{"formula": "4H-SiC", "sg": "P63mc", "case": "Nb on Si's site, 4H polytype, quasi-cubic (k) Si site, charge -1, 2 unpaired electrons, no free-carrier scattering, 1e20 defects/cm³", "xc": "r²SCAN + T-matrix and Boltzmann transport", "remark": "this method missed its lab check on dopants that give free carriers; leaves out scattering by the defect's spin or reorientation; rough, as its electronic state depends on the k-points", "average defect scattering rate of 2 THz phonons from mass contrast alone [ns⁻¹]": 0.46, "average defect scattering rate of 3 THz phonons from mass contrast alone [ns⁻¹]": 3.1, "average defect scattering rate of 4 THz phonons from mass contrast alone [ns⁻¹]": 16, "average defect scattering rate of 6 THz phonons from mass contrast alone [ns⁻¹]": 300, "average defect scattering rate of 8 THz phonons from mass contrast alone [ns⁻¹]": 95, "average defect scattering rate of 12 THz phonons from mass contrast alone [ns⁻¹]": 59}
{"formula": "amorphous Ga-Zn oxide (Ga:Zn = 2:1)", "case": "Ga atom (with a share of the trapped electrons; neighbours O at 1.91, 1.92 and 1.94 Å; nearest metal Ga at 2.51 Å; 1.6 Å from the defect) at an O vacancy (charge 0; the missing O was bonded to 2 Ga and 1 Zn; nearest metals Ga at 1.5 Å, Ga at 1.6 Å, Zn at 3.3 Å, Ga at 3.3 Å and Ga at 3.5 Å)", "xc": "HSE06 ΔSCF on r²SCAN geometries", "remark": "not checked against measurements; a learned potential made the glass", "Ga 2p core-level shift (CLS) from the mean Ga binding energy in the pristine film [eV]": -0.40}
{"formula": "wurtzite ZnO", "sg": "P63mc", "case": "N on O's site next to Sn on Zn's site, in its lowest form at each charge", "xc": "r²SCAN", "remark": "not checked against measurements", "min eig(Pij), elastic dipole tensor, q = +1, EF − E_VBM = 0 (positive for expansion) [eV]": 8.3, "intermediate principal component of the defect elastic dipole in charge state +1, Fermi energy at the valence-band maximum, positive for a defect that expands the host [eV]": 9.6, "most positive principal value of the elastic dipole tensor for charge state +1, Fermi level pinned at the VBM (positive for an expansive defect) [eV]": 9.9}
{"formula": "the first intermediate in the aqueous cleavage of the Si-O bond of SiF-O at a corner of the cube Si8O12, whose other corners bear H (a cluster model of SiO2) by HF2⁻", "case": "3 further explicit waters, etchant at 1 mol/L, associative path; at this point: adduct", "xc": "ωB97M-V/SMD//B3LYP-D4", "Si(central)–O(leaving) Wiberg index": 0.54, "IAO atomic charge at the Si centre [e]": 1.95, "partial charge on the leaving oxygen from intrinsic atomic orbital analysis [e]": -1.01}
{"formula": "a-InGaZnO (In:Ga:Zn = 2:1:1)", "case": "hydroxyl's H at interstitial H (charge -1; with two electrons trapped on metals)", "xc": "HSE06 on r²SCAN geometries", "remark": "such values missed their lab check, which had only other elements; a learned potential made the glass; most sites may ionize in a larger cell; some sites aren't minima in HSE06; most sites include a lasting rearrangement of the glass; most sites are probably less stable than at charge +1", "size of the quadrupole coupling C_Q of ²H (mean over the 4 sites where its O is bonded to 1 In, 1 Ga and 1 Zn) [MHz]": 0.262, "mean abs(C_Q) for ²H over the 4 sites whose O is coordinated to 1 In + 2 Zn [MHz]": 0.215}
{"formula": "a single Sb adatom at an A step (with a square microfacet) of Ag(111)", "xc": "transition-state theory on PBEsol with r²SCAN+rVV10's prefactor", "remark": "the same calculation in r2SCAN+rVV10 missed its lab check on barriers; the prefactor is assumed, and may be tenfold off", "step-edge exchange rate per path for adatom descent at 25 °C [s⁻¹]": 8.6e+10}
{"formula": "CaF2", "sg": "Fm-3m", "case": "Si migration by the interstitial mechanism, path: the lowest for long-range travel, charge 0", "xc": "r²SCAN", "remark": "a rival form or path lies close; not checked against measurements", "energy barrier to migration with the cell volume changed hydrostatically by -1.5% [eV]": 0.369, "energy barrier to migration with the cell volume changed hydrostatically by +1.5% [eV]": 0.361, "Em at -2% biaxial (001) in-plane strain, most favourable orientation [eV]": 0.272, "Em at +2% biaxial (001) in-plane strain, most favourable orientation [eV]": 0.232, "diffusion barrier for the most favourable orientation under uniaxial [110] loading, strain -1% [eV]": 0.330, "diffusion barrier for the most favourable orientation under uniaxial [110] loading, strain +1% [eV]": 0.299}
{"formula": "4H-SiC (P63mc) with Te on 1.56% of the C sites (7.6×10²⁰ cm⁻³)", "case": "periodic array of neutral dopants, site beside 4 Si (hexagonal), at the undoped r2SCAN lattice, site symmetry m, no spin-orbit coupling", "xc": "LAK on r²SCAN geometries", "remark": "not checked against measurements; another form is close in energy, and other methods may prefer it; the valence band edge is ill-defined", "doping-induced shift of the lowest sublevel of the split valence band edge [eV]": -0.232, "spectral weight of the lowest VBM-derived level [%]": 25, "doping shift ΔEv of the second-lowest-energy component of the split VB edge [eV]": 0.067, "spectral weight w of the second-lowest-lying state split from the VB edge [%]": 43, "shift on doping of the third-lowest level of the split valence band edge [eV]": 0.322, "spectral weight of the third-lowest level of the split top of the valence band [%]": 22}
{"formula": "cobalt metal", "sg": "P6₃/mmc, hexagonal", "case": "unsupported 0.79-nm-thick nanosheet with (0001) faces, made, thickness: 4 atomic layers, adsorbate: O (ordered, top side only), coverage: 9.6 atoms/nm²", "xc": "RPBE on rescaled PBEsol geometries", "remark": "not checked against measurements", "surface binding energy per adsorbed O atom with respect to ½ O₂ (negative if favourable, not ZPE-corrected) [eV]": -1.95}
{"formula": "amorphous InGaO_x (In/Ga = 1/2)", "case": "O atom (bonded to 1 In and 2 Ga; to 2 In and 2 Ga without the defect; 2.89 Å from the defect) at an O vacancy (charge 0; the missing O was bonded to 1 In and 2 Ga; nearest metals Ga at 1.7 Å, In at 1.8 Å, Ga at 2.4 Å, Ga at 3.4 Å and Ga at 3.4 Å)", "xc": "r²SCAN", "remark": "not checked against measurements; a learned potential made the glass; it may ionize in a larger cell; with the core hole its sign may differ", "initial-state contribution to the O 1s binding energy shift from the average over O atoms in the defect-free film [eV]": 0.61, "initial-state O 1s core-level binding energy shift relative to the same atom in the defect-free structure [eV]": 0.27}
{"formula": "rutile TiO2", "sg": "P42/mnm", "case": "Hg on Ti's site, charge -1, spin 1/2, about Ci symmetry, nucleus: O with 2 Ti at 1.93 to 1.94 Å and 1 Hg at 2.13 Å, 2.13 Å from the atom with the most spin, mean of 2 alike", "xc": "PBEsol on HSE06 geometries", "remark": "this charge is never the stable one", "a_iso(¹⁷O) [MHz]": -27.7, "uniaxial hyperfine constant b of the oxygen-17 nucleus (A∥ = a + 2b) [MHz]": -29.5, "e²qQ/h for ¹⁷O [MHz]": -6.17, "net spin within the atom's Voronoi cell [electrons]": 0.189}
{"formula": "the gas-phase addition Mo((CH3)3CN)2Cl2 + BH3 → MoH(BH2NC(CH3)3)((CH3)3CN)Cl2", "xc": "ωB97X-D3(BJ)", "entropy of the singlet transition state for step 2 of 2 relative to the separated reactants at 298 K and 1 bar [J/(mol K)]": -171.5, "zero-point energy contribution to the transition-state enthalpy relative to the separated reactants (singlet pathway, step 2 of 2) [kJ/mol]": 12.7}
{"formula": "beta-gallia", "sg": "C2/m, monoclinic", "case": "phosphorus interstitial (Pᵢ), direction-averaged, q = +5, n_def = 1e20 cm⁻³, carrier-phonon scattering not included", "xc": "r²SCAN + T-matrix and Boltzmann transport", "remark": "this method missed its lab check on dopants that give free carriers; the defect's scattering is probably a little low; rough, as a distortion around the defect is nearly unstable", "300 K lattice thermal conductivity with phonon MFPs boundary-limited to 20 nm [W/(m·K)]": 3.90, "300 K lattice thermal conductivity with phonon MFPs boundary-limited to 100 nm [W/(m·K)]": 5.21, "300 K lattice thermal conductivity with phonon MFPs boundary-limited to 1000 nm [W/(m·K)]": 6.81}
{"formula": "aluminium nitride", "case": "calcium-calcium pair (CaAl–CaAl), charge -1, spin 1/2, about Cs symmetry, nucleus: Ca with 4 N at 2.18 to 2.24 Å, part of the defect, 2.21 Å from the atom with the most spin", "xc": "DD-PBE0 on HSE06 geometries", "quadrupole coupling constant e²qQ/h of ⁴³Ca [MHz]": -3.19, "net spin within the atom's Voronoi cell [electrons]": 0.036}
{"formula": "Fe_2 adsorbed on bare NiSi(010) in the Pnma setting with b as the shortest cell edge", "case": "lowest-energy structure found, surface reactions included", "xc": "r²SCAN+rVV10", "remark": "this method missed its lab check; may include a change of the surface itself; it reacts with the surface, and a lower structure may well be missing; the thin slab distorts; the surface is metastable, as it has a lower form", "energy per atom to break the cluster up completely into isolated adatoms on the surface [eV]": 0.03, "energy per metal atom referenced to the bulk phase of the metal [eV]": 0.13, "energy released per atom on forming the adsorbed cluster from free gas-phase atoms (positive if exothermic) [eV]": 4.76}
{"formula": "Re_3 cluster on a 1T-PtSe₂ monolayer", "case": "minimum-energy configuration found, non-reacted with the surface", "xc": "PBEsol", "remark": "the same calculation in r2SCAN+rVV10 missed its lab check; rests on an intact structure that is metastable against reacting with the surface", "energy per atom to break the cluster up completely into isolated adatoms on the surface [eV]": 1.88, "ΔE for detaching one adatom to infinite separation on the surface [eV]": 3.69, "energy per metal atom referenced to the bulk phase of the metal [eV]": 3.89, "energy released per atom on forming the adsorbed cluster from free gas-phase atoms (positive if exothermic) [eV]": 4.90}
{"formula": "gas-phase abstraction reaction of SiH(CH₃)₃ with NH₂ to give SiH(CH₂)(CH₃)₂ and NH₃", "xc": "transition-state theory with Eckart tunneling on CCSD(T)//ωB97X-D3(BJ)", "remark": "this method's rates of abstraction were about tenfold off measurements", "log₁₀ of the second-order rate constant (cm³ molecule⁻¹ s⁻¹) in the infinite-pressure limit at 100 °C": -17.1, "log₁₀ of the second-order rate constant (cm³ molecule⁻¹ s⁻¹) in the infinite-pressure limit at 200 °C": -16.4, "log₁₀ of the second-order rate constant (cm³ molecule⁻¹ s⁻¹) in the infinite-pressure limit at 300 °C": -15.8, "log₁₀ of the second-order rate constant (cm³ molecule⁻¹ s⁻¹) in the infinite-pressure limit at 400 °C": -15.4}
{"formula": "reaction Ni(tmeda)(CH3)Cl* → Ni(tmeda)Cl* + CH3* on Al-terminated Ni2Al3(10-11)", "case": "tmeda: tetramethylethylenediamine", "xc": "optB88-vdW//rev-vdW-DF2", "remark": "the same calculation in rev-vdW-DF2 missed its lab check; a bond is so stretched that an adsorbate may be little more than its pieces", "ETS − EIS, with the adsorbed reactant as initial state [eV]": 0.33}
{"formula": "reaction 9 Cu(acac)2(g) + 22 Al(CH3)3(g) → Cu9Al4(s) + 18 Al(acac)(CH3)2(g) + 30 CH3(g)", "case": "acac: acetylacetonate", "xc": "ωB97M(2) with measured sublimation enthalpies and rev-vdW-DF2's formation energy of the solid", "remark": "the same calculation in ωB97M-V missed its lab check", "heat of reaction at 298 K (ΔH) [eV]": 3.09}
{"formula": "Ti-doped t-Hf₀.₂₅Zr₀.₇₅O₂ (P42/nmc, 3.12% Ti on cation sites)", "case": "fully relaxed, single Zr₂₄Hf₇TiO₆₄ SQS", "xc": "HSE06 on r²SCAN+rVV10 geometries", "remark": "the same calculation in r2SCAN+rVV10 missed its lab check", "total energy difference with respect to the polar Pca2_1 polymorph [meV per formula unit]": 34.5}
{"formula": "wurtzite beryllium monoxide", "case": "boron-hydrogen pair (B_Be–Hᵢ), charge 0, atom: B with 1 H at 1.14 Å and 3 O at 1.51 to 1.52 Å, part of the defect", "xc": "PBEsol ΔSCF on r²SCAN geometries", "remark": "such values missed their lab check, which had only other elements", "B 1s core-level shift with respect to B_Be in the +1 charge state [eV]": -2.29}
{"formula": "gas-phase reaction e + Nb(CF₃)Cl₄ → Nb(CF₃)Cl₃⁺ + Cl + 2e with rearrangement of the fragment ion", "xc": "ωB97M-V//ωB97X-D3(BJ)", "remark": "not checked against measurements", "thermodynamic threshold (T = 0 K) [eV]": 11.18}
{"formula": "aluminium arsenide", "case": "oxygen on the arsenic site (OAs), charge -1, Cs symmetry, local vibrational mode: the 3rd highest of 8, mostly of atoms other than the defect's O, in a phonon gap", "xc": "HSE06 at r²SCAN's lattice", "remark": "its lab check passed, but had no case like this", "harmonic vibrational frequency (64-site supercell, single k-point) [cm-1]": 295}
{"formula": "cyclo[C(CH₂CH₃)(SiI₃)CHCHCHCH](ads) on CoSi₂(110), Co/Si-terminated", "xc": "detailed balance with unit sticking on optB88-vdW//rev-vdW-DF2", "remark": "the same calculation in rev-vdW-DF2 missed its lab check on binding energies", "log₁₀ of the desorption rate coefficient in s⁻¹ at 200 °C": 5.0, "log₁₀ of the desorption rate coefficient in s⁻¹ at 300 °C": 7.3, "log₁₀ of the desorption rate coefficient in s⁻¹ at 400 °C": 8.8}
{"formula": "amorphous sp²-bonded BN", "case": "reaction B-N + H2S → B-SH + H-N of one molecule with one B-N bond, at one 1.41 Å bond picked for a low transition state, with the attacked B bonded to 3 N, and the leaving N to 3 B at angles of 112° and 123° to the bond", "xc": "r²SCAN on r²SCAN+rVV10 geometries", "remark": "not checked against measurements; the glass is a bond-switching model", "pre-reaction complex (PRC) formation energy from the free gas molecule and the empty glass host [eV]": -0.09}
{"formula": "zinc-blende ZnSe", "sg": "F-43m", "case": "As on Se's site, net spin 1 μB at charge 0 and 0 μB at charge -1", "xc": "r²SCAN", "remark": "from an extrapolated curve; such barriers missed their lab check, and real ones can be far lower", "Marcus barrier for electron capture in charge state 0 [eV]": 2.39, "Eb,p (classical, CC diagram, q = -1 before capture) [eV]": 0.03, "nonradiative hole capture barrier in the Marcus approximation, charge state -1 before capture [eV]": 0.01}
{"formula": "a single Hf adatom at an A step (with a square microfacet) of Ir(111)", "xc": "PBEsol", "relative energy of the lower-edge step site (terrace = 0) [eV]": -1.479}
{"formula": "the reaction Si3H8* → SiH3SiH2* + SiH3* on Si/Ti-terminated Ti5Si3(0001)", "xc": "optB88-vdW//rev-vdW-DF2", "remark": "the same calculation in rev-vdW-DF2 missed its lab check; the program warned about an electronic state; it probably has a faster way to split; no saddle, as the path falls straight to the products; the top lies below the separated reactants or products", "top of the proposed energy profile, referenced to the adsorbed reactant [eV]": -0.02, "Ea,app along the proposed path (gas-phase reactant as reference) [eV]": -2.54}
{"formula": "scandium trialuminide", "sg": "Pm-3m, cubic", "case": "randomly distributed substitutional Ni on Al sites, defect-to-lattice-site ratio 12.0:100, corresponding to 16% of the aluminum positions", "xc": "PBEsol", "root-mean-square displacement of atoms from their ideal lattice positions [angstrom]": 0.13, "largest eigenvalue of the strain tensor relative to the volume-matched perfect crystal, in any cell, accurate to within 2 points [%]": 0.3}
{"formula": "amorphous Ga-Zn oxide (Ga:Zn = 1:5)", "case": "O atom (bonded to 1 Ga and 3 Zn; 2.11 Å from the defect) at interstitial H (charge -1; as a hydroxyl; nearest metals Zn at 2.3 Å, Zn at 2.3 Å, Zn at 2.4 Å, Zn at 2.4 Å and Zn at 2.5 Å)", "xc": "r²SCAN", "remark": "not checked against measurements; a learned potential made the glass; it may ionize in a larger cell; metals trap two of the electrons, and in HSE06 such forms are almost never as stable as charge +1; includes a lasting rearrangement of the glass; without the cell's charged background, about 0.2 eV higher per unit of positive charge; with the core hole its sign may differ", "initial-state contribution to the O 1s binding energy shift from the average over O atoms in the defect-free film [eV]": -0.60, "initial-state O 1s core-level binding energy shift relative to the same atom in the defect-free structure [eV]": -0.55}
{"formula": "fluorinated monoclinic ZrO₂(-111) with 18.0 × 10¹⁴ F atoms/cm²", "case": "recoil ejection of F from the surface, momentum imparted along the outward normal to F lying 0.86 Å below the uppermost atom and held to the surface by 2 F-Zr bonds, 1.33 nm² surface cell at 0 K", "xc": "r²SCAN", "mean F–Zr anchoring bond length, pre-kick [angstrom]": 2.19, "Bader partial charge on the recoil fluorine atom before it is kicked [e]": -0.72, "average QTAIM charge of the Zr atoms directly bonded to it before the impulse [e]": 2.74}
{"formula": "HfZrO4", "sg": "Pc", "case": "Ti on Hf's site next to interstitial H, polar orthorhombic phase, Hf and Zr in alternate (001) planes, charge -2, spin 1/2, about C1 symmetry, nucleus: O with 1 Ti at 2.05 Å, 2 Zr at 2.06 to 2.09 Å and 1 H at 2.32 Å, 2.05 Å from the atom with the most spin", "xc": "HSE06", "PAW-sphere p spin population of the atom [electrons]": -0.008}